Simulation summary

According to PBEsol, KLaTi2O6 in Pmm2 (+5.4% shear strain between [001] and [010]) (remark: doubtful) has a hole mass (harmonic mean over directions) of 1.395 m_e.
According to RPBE, K2SbNbO6 in Pmm2 (remark: doubtful) has a hole mass (harmonic mean over directions) of 1.253 m_e.
At the PBEsol level, tetragonal CTiO4 in I4_1/amd shows a hole mass (harmonic mean over directions) of 1.954 m_e.
According to PBEsol, CdMgTe2 in P3m1 has a hole mass (harmonic mean over directions) of 0.295 m_e.
At the PBE level, monoclinic Sc7InN8 in P2/m (+1.5% biaxial strain in the (001) plane) shows a hole mass (harmonic mean over directions) of 0.431 m_e, an energy relative to the unstrained cell of 6.985 meV/atom and a mean in-plane stress, positive in tension of 6.440 GPa.
At the LDA level, orthorhombic GaAl4As5 in Imm2 shows a hole mass (harmonic mean over directions) of 0.209 m_e.
At the PBEsol level, cubic BaSrTi2O6 in Fm-3m (-2% biaxial strain in the (111) plane) shows a hole mass (harmonic mean over directions) of 1.077 m_e, an energy relative to the unstrained cell of 12.71 meV/atom and a mean in-plane stress, positive in tension of -8.266 GPa.
According to PBE, rhombohedral InAl4P5 in R3m (-0.5% uniaxial strain along [0001]) has a hole mass (harmonic mean over directions) of 0.391 m_e.
At the PBE+D3(BJ) level, monoclinic AgHgAsS3 in Cc (+1% biaxial strain in the (001) plane) (remark: doubtful) shows a hole mass (harmonic mean over directions) of 1.187 m_e.
At the PBE level, cubic Sr2ZrPbO6 in Fm-3m shows a hole mass (harmonic mean over directions) of 1.321 m_e.
According to MS2, monoclinic Cs2AlGaS4 in C2 (-2.4% biaxial strain in the (001) plane) has a hole mass (harmonic mean over directions) of 2.077 m_e, an energy relative to the unstrained cell of 4.793 meV/atom and a mean in-plane stress, positive in tension of -0.817 GPa.
At the PW91 level, rhombohedral AgAlGe2O6 in R-3 shows a hole mass (harmonic mean over directions) of 3.008 m_e.